NaCl-type HLi | SCAN | B0 36 GPa [experiment: bulk modulus = 33.1 GPa (0 K, adiabatic, 7Li isotope)]
O12Ru2Y5 (C2/m) | DFT (r2SCAN) | number of electrons in occupied 4d states per Y atom 1.1 | occupied Y 4d band center relative to the valence band maximum -2.95 eV | number of electrons in occupied 4d states per Ru atom 5.7 | occupied Ru 4d band center relative to the valence band maximum -3.84 eV | number of electrons in occupied 2p states per O atom 4.9 | occupied O 2p band center relative to the valence band maximum -2.79 eV
CoPd9Pt2 (P4/mmm) | r²SCAN+SOC | magnetic anisotropy constant K -1.29 MJ/m³ | magnetocrystalline anisotropy energy -1.4 meV per magnetic atom
ScGaCr2O6 (R3) | r²SCAN+SOC | magnetic anisotropy constant K 0.015 MJ/m³ | magnetocrystalline anisotropy energy 0.0047 meV per magnetic atom
CrGaMn6N2 (P4/mmm) | r²SCAN+SOC | orbital moment of Cr for c-axis magnetisation -0.014 Bohr magnetons | μ_orb of Cr (spins ∥ a) -0.015 Bohr magnetons
Al2S3 (Cc) | DFT (r2SCAN) | per-axis rms displacement of Al atoms from equilibrium at 298 K 0.096 Å | per-axis rms displacement of S atoms from equilibrium at 298 K 0.103 Å
IrPtRuTa (Pmmm) | DFT (r2SCAN) | Vzz(Pt) 2.52 ×10²¹ V/m² | electric field gradient asymmetry η at the platinum nucleus 0.41
AlCuSSe (I212121) | GW (G₀W₀@r²SCAN) | theoretical band-gap energy 2.82 eV
Rh14IrPt (Amm2) | DFT (r2SCAN) | Vzz(Ir) -0.92 ×10²¹ V/m² | electric field gradient asymmetry η at the iridium nucleus 0.82 | Ir quadrupolar coupling magnitude 18.2 MHz | highest nuclear quadrupole resonance frequency of iridium 10.1 MHz | Vzz(Pt) 1.39 ×10²¹ V/m² | electric field gradient asymmetry η at the platinum nucleus 0.31
TiMnNi2Ir2Al2 (P-4m2) | DFT (r2SCAN) | Vzz(Ir) -7.28 ×10²¹ V/m² | electric field gradient asymmetry η at the iridium nucleus 0.34 | Ir quadrupolar coupling magnitude 144 MHz | highest nuclear quadrupole resonance frequency of iridium 73.2 MHz
Bi2Ge3Te6 (R-3m), holes | r²SCAN+SOC (remark: The undoped crystal's own electrons and holes change the coefficient by 10 μV/K or more up to 10¹⁸ per cm³ at 300 K, up to 10²⁰ at 600 K and up to 10²⁰ at 900 K, and the second set's often at heavier doping and lower temperature too. Those values hang on the gap, and on giving electrons and holes the same relaxation time. r2SCAN usually makes a gap too narrow. HSE06 gives these bands a gap of 0.19 eV) | Seebeck coefficient (1e+21 cm⁻³ doping, 300 K) 40 μV K⁻¹
LT-GePtTi, holes | HSE06+SOC | Seebeck coefficient (1e+18 cm⁻³ doping, 600 K) 688 μV K⁻¹ | Seebeck coefficient (1e+19 cm⁻³ doping, 600 K) 490 μV K⁻¹ | Seebeck coefficient (1e+20 cm⁻³ doping, 600 K) 296 μV K⁻¹ | Seebeck coefficient (1e+21 cm⁻³ doping, 600 K) 127 μV K⁻¹
BaFeCm2S5 (I4cm) | DFT (r2SCAN) | cohesive energy 5.17 eV per atom | density ρ 6.88 g/cm3 | total magnetic moment 10 μB per formula unit
Ba2O6TiZr (Fm-3m), substitutional Al impurity at the Ti site, in the growth limit that most favours this defect | r²SCAN with HSE06 band edges | formation energy (EF = Eg/2) 0.32 eV
antimony-selenium glass (59 at.% Sb and 41 at.% Se) | r²SCAN with HSE06's shift (remark: a learned potential made the glass; this method failed a lab check: Tauc gap, between like materials) | theoretical Tauc gap 0.612 eV
Hf3N2O3 (Cm), substitutional C impurity at the N site, 2a site, fractional coordinates 0.56, 0, 0.36, growth limit where the defect forms most readily | r²SCAN with HSE06 band edges (remark: further charges may be stable) | E_form at the VBM (q = +2) 0.36 eV
La8Ir3PtTe4 (R-3m), 193Ir Mössbauer spectrum | r²SCAN+rVV10 | Ir Mössbauer ΔEQ -1.22 mm/s | Vzz(Ir) -7.88 ×10²¹ V/m² | electric field gradient asymmetry η at the iridium nucleus 0.04
CuIn0.75B0.25Se2 (I-42d), disordered solid solution | hybrid DFT (HSE06) | theoretical band-gap bowing 1.58 eV
Al4Ni15Rh (P4/mmm) | r²SCAN+SOC | magnetic anisotropy constant K -0.071 MJ/m³ | magnetocrystalline anisotropy energy -0.016 meV per magnetic atom
Na4Ce3YS8 (R-3m) | DFT (r2SCAN) | mean atoms-in-molecules (AIM) basin volume for Na 9.7 Å^3 | mean atoms-in-molecules (AIM) basin volume for Ce 20.2 Å^3 | mean atoms-in-molecules (AIM) basin volume for Y 14.8 Å^3 | mean atoms-in-molecules (AIM) basin volume for S 34.5 Å^3
Ba2O11P2TeZn2 (P21/c) | DFT (r2SCAN) | Froehlich coupling parameter of the electron polaron 11.6
Co3F19Sr5 (Cc) | r²SCAN+U | energy above hull (E_hull) 0.0 meV/atom | density ρ 4.43 g/cm3
PdPt3Rh2 (P4/mmm) | r²SCAN+SOC | orbital moment of Rh for c-axis magnetisation 0.025 Bohr magnetons | μ_orb of Rh (spins ∥ a) 0.027 Bohr magnetons
MnO2 (R-3m) | r²SCAN+SOC | orbital moment of Mn for c-axis magnetisation -0.014 Bohr magnetons | μ_orb of Mn (spins ∥ a) -0.011 Bohr magnetons
Ba5ClO15Re3 (P63cm), O-site vacancy, position 12d, fractional coordinates 0.13, 0.39, 0.94, growth limit with the lowest E_form for this defect | r²SCAN with HSE06 band edges (remark: further charges may be stable) | formation energy (EF = Eg/2) -1.02 eV
15R-SZn, electron carriers | r²SCAN+SOC | Seebeck coefficient (1e+18 cm⁻³ doping, 900 K) -433 μV K⁻¹
InTe8Ti4 (R-3m) | r²SCAN+SOC | magnetic anisotropy constant K 0.057 MJ/m³ | magnetocrystalline anisotropy energy 0.14 meV per magnetic atom
GaPt4TiZn2 (P4/mmm) | DFT (r2SCAN) | Vzz(Pt) -13.5 ×10²¹ V/m² | electric field gradient asymmetry η at the platinum nucleus 0.46
HgMnO8Se2 (C2/m) | r²SCAN+U | Vzz(Hg) -30.4 ×10²¹ V/m² | electric field gradient asymmetry η at the mercury nucleus 0.34 | Hg quadrupolar coupling magnitude 284 MHz | highest nuclear quadrupole resonance frequency of mercury 145 MHz
UIrGe (Pnma), 193Ir Mössbauer spectrum | DFT (r2SCAN) | Ir Mössbauer ΔEQ 3.38 mm/s | Vzz(Ir) 21.5 ×10²¹ V/m² | electric field gradient asymmetry η at the iridium nucleus 0.35
AuGaZr2 (P4/mmm) | DFT (r2SCAN) | Vzz(Au) -13.7 ×10²¹ V/m² | electric field gradient asymmetry η at the gold nucleus 0.00
GaLiO8W2 (P2/c), substitutional Nb impurity at the W site, in the growth limit that most favours this defect | r²SCAN with HSE06 band edges | E_form at the VBM (q = 0) 2.12 eV | E_form at the VBM (q = -1) 3.19 eV